{"formula": "CsTlIn2ICl3", "sg": "P1", "case": "P1 order with 45% unlike pairs", "xc": "LAK", "remark": "doubtful: it includes the strain energy of another functional's geometry", "relative energy E_rel (reference: Pm ordering) [meV/atom]": -14.25}
{"formula": "Mn2V3GaS8", "sg": "R-3m", "xc": "PBEsol", "remark": "not the ground state", "density of states within about 0.4 eV of the Fermi energy [states/eV per atom]": 0.767, "spin polarization near EF [%]": 51.75, "Voigt–Reuss–Hill shear modulus [GPa]": 9.94, "Young's modulus E in the Hill approximation [GPa]": 28.48, "second-order elastic constant C11 [GPa]": 70.68, "second-order elastic constant C12 [GPa]": 61.18}
{"formula": "Ba2GaO3Br", "sg": "P4/nmm", "case": "at 9 GPa", "xc": "HSE06", "calculated minimum vertical band gap [eV]": 3.938}
{"formula": "Mg₃ZnS₄", "sg": "P-43m", "xc": "vdW-DF", "calculated minimum vertical band gap [eV]": 2.970}
{"formula": "SnTiBr6", "sg": "C2/m", "case": "on the lattice of SnZrBr6", "xc": "r2SCAN+D3(BJ)", "Voigt–Reuss–Hill shear modulus [GPa]": 8.29, "Young's modulus E in the Hill approximation [GPa]": 20.24, "Poisson's ratio (Voigt–Reuss–Hill average)": 0.221}
{"formula": "Ca₂OSe", "sg": "P4/nmm", "xc": "PBEsol", "volume [A^3/atom]": 20.2}
{"formula": "ZnAl₄As₄S", "sg": "R3m", "xc": "GW (G0W0 from r2SCAN)", "calculated minimum vertical band gap [eV]": 2.601}
{"formula": "Rb₃NiH₆", "sg": "Fm-3m", "xc": "MACE-MPA-0 (machine-learned potential)", "polycrystalline longitudinal sound velocity [km s⁻¹]": 2.660, "transverse acoustic velocity vT in polycrystalline form [km s⁻¹]": 1.392, "Debye temperature ΘD from the average sound velocity [K]": 181.5}